With r²SCAN, we obtain for the P_Si-P_Si complex in β-Si3N4 (minimum-energy configuration at every charge state) (remark: not checked against measurements) an algebraically smallest eigenvalue of P_ij, the elastic dipole tensor, in the 0 charge state (positive if the crystal expands) of -11.8 eV, a middle principal value of the elastic dipole tensor P_ij at q = 0 (positive = expands the crystal) of -0.8 eV and a largest principal value of the elastic dipole tensor in charge state 0 (positive for lattice expansion) of 5.3 eV.
With harmonic transition-state theory on r2SCAN+rVV10//rev-vdW-DF2, we obtain for the decomposition of adsorbed TiF4 to adsorbed TiF3 and adsorbed F on silicon-terminated C54 TiSi2(111) with 17.6 preadsorbed titanium atoms per square nanometer (slab cell with a surface area of 1.36 nm²) (remark: the same calculation in rev-vdW-DF2 missed its lab check on clean surfaces' barriers; the saddle has no imaginary mode on a rigid slab; may be too fast, as any rise to the separated fragments isn't counted) a log10 of the reaction probability per gas-surface collision at 300 °C of 0.0.
With transition-state theory on rev-vdW-DF2//r2SCAN+rVV10, we obtain for the reaction O-H* + HfCp2Me2 → O-Hf(C5H5)2Me* + CH4 (HfCp2Me2 = bis(cyclopentadienyl)dimethylhafnium) at a full inhibitor layer of bis(dimethylamino)dimethylsilane (bound by SiMe2(NMe2)2 + H* → SiC4H12N* + C2H7N; 1.7 per nm²) on OH-terminated amorphous HfO2 (6.7 OH nm⁻²) (supercell area 1.19 nm², p_gas = 10 Pa) (remark: not checked against measurements; one patch of a glass that a learned potential made; with estimated vibrations) a log10(r_net / s⁻¹) per site at 150 °C, competing reactions neglected of -22.3, a log10(r_net / s⁻¹) per site at 250 °C, competing reactions neglected of -18.5 and a log10(r_net / s⁻¹) per site at 350 °C, competing reactions neglected of -16.0.
Calculations on the reaction Zr(NMe2)4 → Zr(NMe2)3* + NMe2* (with further changes of bonds; Zr(NMe2)4 = tetrakis(dimethylamido)zirconium) on monoclinic ZrO2(-111), hydroxylated (4.5 bridging OH per nm²) (in-plane cell area 1.33 nm²) with r2SCAN+rVV10 (remark: other bonds change too) yield a r(Zr–O) for the bond formed, product structure of 1.94 Å and a r(N–Zr) for the bond formed, product structure of 2.47 Å.
Calculations on an In atom (bonded to 5 O; 3.34 Å from the defect) at an O vacancy holding two H (charge 0; as two H on metals; the missing O was bonded to 2 In and 1 Ga; nearest metals Ga at 1.9 Å, In at 2.3 Å, In at 2.3 Å, In at 3.5 Å and Zn at 4.0 Å) in low-density amorphous InGaZnO4 (4.75 g/cm³) with HSE06 on r2SCAN geometries (remark: such values missed their lab check, which had only other elements; a learned potential made the glass) yield a quadrupole coupling constant C_Q of ¹¹⁵In of 380 MHz.
With rev-vdW-DF2, we obtain for a layer of atomic H on the Cu(111) surface (9.9 × 10¹⁴ H atoms/cm²) (remark: this method missed its lab check on pure metals) a mean adsorption energy per H atom (H taken from gaseous ½ H2, negative if exothermic) of -0.20 eV.
With GGA-PBEsol, we obtain for a cluster of 5 Cu atoms on adsorbate-free tetragonal W2N(001) isostructural with β-Mo2N (lowest-energy 3D or upright configuration) (remark: the surface is metastable, as it has a lower form) a minimum intra-cluster Cu-Cu bond length of 2.32 Å, a shortest bond length to surface N of 2.01 Å, a total Bader charge of the cluster of -0.19 e, a Σm_Hirshfeld over the cluster atoms (spin only) of 0.0 μB and a metal–support adhesion energy of the whole cluster, with the free cluster held in its adsorbed shape (positive if bound) of 7.66 eV.
Calculations on the reaction Ti-O + NH3 → Ti-NH2 + H-O of one molecule with one Ti-O bond in amorphous TiO2 (at the bond with the lowest transition state found) with rev-vdW-DF2 on r2SCAN+rVV10 geometries (remark: barely checked against measurements; a learned potential made the glass; probably about 0.2 eV too low, to judge by coupled cluster on molecules; the search is unsure in glasses with a metal; the attacked bond doesn't fully break) yield a transition-state energy above the molecule's lowest state beside the bond of 1.10 eV.